HISS gives O_i near the m-HfO<sub>2</sub>(001)/a-SiO<sub>2</sub> interface (2.3 Å into the monoclinic HfO2 from interface 2, bonded to 3 Hf at charge 0, bonded to 3 Hf at charge -2) (remark: one site in one model; a metastable level in HSE06; the defect moves or rebonds away from this site; its depth differs with its charge; the same calculation in HSE06 missed its lab check) an ε(-1/-2) − E<sub>VBM</sub> (monoclinic HfO<sub>2</sub>) of 2.46 eV.